Calculated properties

Formula & System & Theory & Remark & Shortest Cu–Mo interatomic distance involving the solute [angstrom] & Shortest Cu–Si interatomic distance involving the solute [angstrom] & Shortest Cu–C interatomic distance involving the solute [angstrom] & Bader charge of the copper solute [e] & Hirshfeld-projected local moment on the Cu impurity atom [μ_B] & Voronoi cell volume of the Cu solute [Å³] \\
\hline
Cu segregated to the coincidence interface between Mo(110) and Si-terminated 3C-SiC(111) & most stable site, solute coverage 1 atom per 0.84 nm², 6:5 coincidence cell, 19.5° rotation, SiC strained 2.3% and 0.2% & DFT-r2SCAN & an idealized interface, with no sites tried inside the SiC & 2.50 & 2.51 & 2.65 & -0.18 & 0.00 & 16.7 \\